Calculated properties

| Compound | Symmetry | Method | Result |
|---|---|---|---|
| Y2CoPt3Ga4 | P-4m2 | r2SCAN meta-GGA | DOS at the Fermi level (SOC included) 0.52 per eV per atom |
| cubic MgPtCuIn | F-43m | r2SCAN meta-GGA | DOS at the Fermi level (SOC included) 0.28 per eV per atom |
| tetragonal VPd6Hg | P4/mmm | r2SCAN meta-GGA | DOS at the Fermi level (SOC included) 0.62 per eV per atom |
| orthorhombic Y3ScSb2 | Ibam | r2SCAN+rVV10 | DOS at the Fermi level (SOC included) 0.63 per eV per atom |
| rhombohedral Ba2IrAl2 | R-3m | r2SCAN meta-GGA | DOS at the Fermi level (SOC included) 0.55 per eV per atom |
| monoclinic Pd5Ag2Au5 | C2/m | r2SCAN meta-GGA | DOS at the Fermi level (SOC included) 0.41 per eV per atom |
| orthorhombic Pd14PtAl | Amm2 | r2SCAN meta-GGA | DOS at the Fermi level (SOC included) 1.33 per eV per atom |
| orthorhombic AgGe2TeSe2 | Cmc21 | r2SCAN+rVV10 | DOS at the Fermi level (SOC included) 0.33 per eV per atom |
| monoclinic Th4AsSe2S | P2/m | r2SCAN+rVV10 | DOS at the Fermi level (SOC included) 0.59 per eV per atom |
| monoclinic Au3ZnGa | P21/m | r2SCAN meta-GGA | DOS at the Fermi level (SOC included) 0.25 per eV per atom |
| tetragonal Sc2Bi | I4/mmm | r2SCAN meta-GGA | DOS at the Fermi level (SOC included) 0.70 per eV per atom |
| monoclinic Na2Cu2PuSe4 | C2/m | r2SCAN meta-GGA | DOS at the Fermi level (SOC included) 0.44 per eV per atom |
| monoclinic Cu2Au5Ga2 | C2/m | r2SCAN meta-GGA | DOS at the Fermi level (SOC included) 0.27 per eV per atom |
| orthorhombic Ta3Mo2Rh | Cmmm | r2SCAN meta-GGA | DOS at the Fermi level (SOC included) 0.37 per eV per atom |
| monoclinic Hf4Zn2In5 | P2/m | r2SCAN meta-GGA | DOS at the Fermi level (SOC included) 0.26 per eV per atom |
| orthorhombic HfRhPdCu | Pmmm | r2SCAN meta-GGA | DOS at the Fermi level (SOC included) 0.17 per eV per atom |
| Pd5Pt2Ag2 | P-1 | r2SCAN meta-GGA | DOS at the Fermi level (SOC included) 1.26 per eV per atom |
| monoclinic KNaPo5 | Cm | r2SCAN+rVV10 | DOS at the Fermi level (SOC included) 0.15 per eV per atom |
| orthorhombic MnPuO4 | Cmmm | r2SCAN+U | DOS at the Fermi level (SOC included) 0.31 per eV per atom |
| rhombohedral Sc3AuZn8 | R3m | r2SCAN meta-GGA | DOS at the Fermi level (SOC included) 0.45 per eV per atom |
| RhIrPt | I4mm | r2SCAN meta-GGA | DOS at the Fermi level (SOC included) 1.32 per eV per atom; binding energy per atom relative to free atoms (SOC included) 5.59 eV/atom |
| tetragonal Fr3Ag2F6 | I4/mmm | r2SCAN meta-GGA | DOS at the Fermi level (SOC included) 0.12 per eV per atom |
| hexagonal Nb4AgSnC2 | P-6m2 | r2SCAN meta-GGA | DOS at the Fermi level (SOC included) 0.54 per eV per atom |
| triclinic TaW5Mo3 | P-1 | r2SCAN meta-GGA | DOS at the Fermi level (SOC included) 0.37 per eV per atom |
| orthorhombic Ba2Ag2Au3 | Cmcm | r2SCAN meta-GGA | DOS at the Fermi level (SOC included) 0.27 per eV per atom |
| rhombohedral ScHf2Ir4Zn | R-3m | r2SCAN meta-GGA | DOS at the Fermi level (SOC included) 0.56 per eV per atom; binding energy per atom relative to free atoms (SOC included) 6.29 eV/atom |
| Fe5RuIr6 | Immm | r2SCAN meta-GGA | DOS at the Fermi level (SOC included) 0.67 per eV per atom; binding energy per atom relative to free atoms (SOC included) 5.74 eV/atom |
| triclinic Hg3GaI | P1 | r2SCAN+rVV10 | DOS at the Fermi level (SOC included) 0.20 per eV per atom |
| rhombohedral Y3ThRu4 | R-3m | r2SCAN meta-GGA | DOS at the Fermi level (SOC included) 0.49 per eV per atom |
| trigonal Ba3YbNb2O9 | P-3m1 | r2SCAN meta-GGA | DOS at the Fermi level (SOC included) 0.44 per eV per atom |
| HfNi5Sb | P4/mmm | r2SCAN meta-GGA | DOS at the Fermi level (SOC included) 0.49 per eV per atom |
| orthorhombic MoIrSi | Pnma | r2SCAN meta-GGA | DOS at the Fermi level (SOC included) 0.29 per eV per atom |